Q: What does r²SCAN give for an O atom (bonded to 1 Ga and 3 Zn; to 1 Ga and 2 Zn without the defect; 3.78 Å from the defect) at interstitial H (charge -1; as a hydroxyl; nearest metals Zn at 2.5 Å, In at 2.9 Å, Ga at 3.3 Å, Ga at 3.4 Å and Zn at 3.6 Å) in underdense amorphous InGaZnO4 of density 4.75 g/cm³ (remark: such values missed their lab check; a learned potential made the glass; it may ionize in a larger cell; metals trap two of the electrons, and in HSE06 such forms are almost never as stable as charge +1)?
A: The quadrupole coupling C_Q of ¹⁷O is -3.21 MHz and the field-gradient asymmetry η is 0.39.